Within r²SCAN, Ti2Ni2Pd2InAl (space group P-4m2) is found to have a reflectance at 450 nm of 49 %, a reflectance at 550 nm of 48 %, a reflectance at 633 nm of 47 % and a reflectance at 650 nm of 46 %.